Compound; Space group; System; Functional; Total spin population on the C atoms [electrons]; Total spin population on the F atoms [electrons]; Total spin population on the Sc atoms [electrons]; Total spin population on the Si atoms [electrons]
4H-SiC; P63mc; Sc on Si's site next to interstitial F, 4H polytype, charge +1, spin 1/2, on the quasi-cubic site of Si, about Cs symmetry; PBEsol on HSE06 geometries; 0.82; 0.02; 0.10; 0.07